| Compound | Space group | Case | Theory | Remark | Result |
|---|---|---|---|---|---|
| ScF3(100) at its fivefold site | - | ligand transfer F* + TiCl4 → Cl* + TiFCl3, which hands Cl to a top Sc atom (originally bonded to 5 F), 1.62 nm² cell | rev-vdW-DF2//r²SCAN+rVV10 | r2SCAN+rVV10 missed its lab check on barriers; a higher saddle may lie on the way; a lower path may exist; a more strongly bound state lies off this path | overall energy barrier, desorption included (largest energy rise from any state to any later state) 1.16 eV |
| clean (0001) surface of ruthenium | - | C atom (bonded to 3 H and N, and to Ru of the surface; one of 2 alike) of intact adsorbed Ta(NMe2)5, coverage 0.99 per nm² | r²SCAN ΔSCF on r²SCAN+rVV10 geometries | not checked against measurements; at best metastable, as a reacted form is lower | C 1s binding energy plus the adsorbate-free surface's work function, minus the 1s binding energy of C bonded to 3 H and N in gas-phase Ta(NMe2)5 -0.47 eV |
| Al₃Ru₂ | I4/mmm, no. 139 | Ge diffusing by the vacancy mechanism, starting from Ge on Ru's site and a vacancy of Ru, whose lowest pair has Ge moved to Al's site | r²SCAN | not checked against measurements; an upper bound; activation energies built on it missed their lab check | migration energy in the (001) plane 3.40 eV; E_m (3D), upper bound 6.38 eV; energy of the highest solute–vacancy exchange transition state above the lowest-energy solute–vacancy pair 2.50 eV |
| alpha-Al2O3 | R-3c | interstitial Fe, net spin 1 μB at charge +3 and 0 μB at charge +2 | HISS | the spin is unsure; such values missed their lab check | E(q = +3, R_eq of q = +2) − E(q = +3, R_eq of q = +3) 1.23 eV; Huang–Rhys factor S for relaxation in charge state +3 from the geometry of charge state +2 14; effective harmonic phonon energy of the q = +3 potential energy curve in the +3/+2 configuration coordinate diagram 79 meV; E(q = +2, R_eq of q = +3) − E(q = +2, R_eq of q = +2) 1.25 eV; Huang–Rhys factor S for relaxation in charge state +2 from the geometry of charge state +3 14; effective harmonic phonon energy of the q = +2 potential energy curve in the +3/+2 configuration coordinate diagram 79 meV |
| α-cristobalite SiO2(101) with 4.9 single silanols per nm² | - | C atom (in C5HCuF6O2; bonded to O and 2 C; one of 2 alike) of the adsorbed product of the step O-H* + Cu(hfac)2 → O-Cu(hfac)* + Hhfac, coverage 0.61 per nm² | PBEsol ΔSCF on r²SCAN+rVV10 geometries | its lab check passed, but had no case like this; the product may have lower forms; less sure, as electrons probably drifted into a level that the hole pulls down | C 1s BE (vs. E_vac of the adsorbate-free surface, one-point calibration to experiment) 293.52 eV |
| bimolecular gas-phase abstraction step Br + AlH(CH₃)₂ → AlH(CH₂)(CH₃) + HBr | - | - | transition-state theory with Eckart tunneling on r²SCAN-D4//ωB97X-D3(BJ) | the pair may be trapped as a complex | log10 of the high-pressure-limit rate constant (cm³ molecule⁻¹ s⁻¹) at 100 °C -12.7; log10 of the high-pressure-limit rate constant (cm³ molecule⁻¹ s⁻¹) at 200 °C -12.2; log10 of the high-pressure-limit rate constant (cm³ molecule⁻¹ s⁻¹) at 300 °C -11.9; log10 of the high-pressure-limit rate constant (cm³ molecule⁻¹ s⁻¹) at 400 °C -11.6 |
| amorphous Ga-Zn oxide (Ga:Zn = 1:1) | - | Ga atom (bonded to 4 O; 3.74 Å from the defect) at interstitial H (charge +1; as a hydroxyl; nearest metals Zn at 2.3 Å, Ga at 2.6 Å, Ga at 2.6 Å, Zn at 2.6 Å and Zn at 2.7 Å) | r²SCAN | not checked against measurements; a learned potential made the glass; without the cell's charged background, about 0.2 eV higher per unit of positive charge; with the core hole its sign may differ | ΔE_B(Ga 1s, initial state) with respect to the pristine-film Ga average 0.28 eV; defect-induced initial-state shift in the Ga 1s binding energy of the same atom 0.06 eV |
| zinc-blende gallium monoarsenide | - | Ga_As–Si_As center, charge +1, spin 1, about Cs symmetry, nucleus: Ga with 3 As at 2.43 to 2.46 Å and 1 Ga at 2.58 Å, 2.58 Å from the atom with the most spin | PBEsol on HSE06 geometries | the ground state is unsure; a mean over unlike nuclei or directions; not a gapped ground state in this method | local spin population from Voronoi analysis 0.115 electrons |
| amorphous oxide with a metal composition of In:Ga:Zn = 2:3:1 | - | O atom (neighbours Ga at 1.80 Å (which has 5 O), In at 2.03 Å (6 O), In at 2.11 Å (6 O); 3.92 Å from the defect) at an O vacancy (charge 0; the missing O was bonded to 1 In, 1 Ga and 2 Zn; nearest metals Ga at 1.3 Å, Zn at 1.8 Å, Zn at 1.9 Å, In at 2.4 Å and In at 3.3 Å), 1 eV broadening, energy scale calibrated to ZnO's measured peak | LAK with a full core hole on r²SCAN geometries | not checked against measurements; a learned potential made the glass | cross section at the 1st of 2 maxima in the O K-edge NEXAFS spectrum 1.07 Mb; cross section at the 2nd of 2 maxima in the O K-edge NEXAFS 0.35 Mb |
| the aqueous reaction Cl2 + Si(OH)2(SiH3)2 → SiCl(OH)2(SiH3) + SiH3Cl | - | undissociated molecules at 1 mol/L in pure water, no explicit solvent | r²SCAN-D4/SMD//B3LYP-D4 | checked against only a few measurements | reaction free energy at 25 °C -390.3 kJ/mol |
| C-type yttrium sesquioxide | - | Al_Y–Si_Y center, charge -1, on the Y site with 6 O at 2.28 Å and the Y site with 6 O at 2.25 to 2.33 Å, atom: Al with 4 O at 1.79 to 1.88 Å, part of the defect | HSE06 ΔSCF on r²SCAN geometries | such values missed their lab check, which had only other elements | Al 2p binding energy minus that of aluminum substituting for yttrium in charge state 0 -0.72 eV |
| W(NtBu)2(NMe2)2 adsorbed on Si(111), with one Cl on each top Si atom | - | coverage 0.65 per nm², intact | r²SCAN+rVV10 | the gap nearly closes, so it's sensitive to the cell and method | E_def(surface) 0.00 eV; energy cost of distorting the adsorbate from its free geometry to its adsorbed geometry 0.02 eV; interaction energy between the deformed adsorbate and the deformed surface -0.65 eV; adsorption energy contribution from nonlocal vdW correlation -0.53 eV |